Calculated properties

| formula | space group | functional | cell volume per atom [Å^3/atom] |
|---|---|---|---|
| Ir8Te3S9 | #1 | r²SCAN | 17.6 |
| La2YIn3SeS5 | #8 | GGA-PBEsol | 27.0 |
| CoInAgCu2 | Cmcm | GGA-PBEsol | 14.2 |
| Mg5ZnO6 | #115 | rigid-ion Morse (force field) | 14.9 |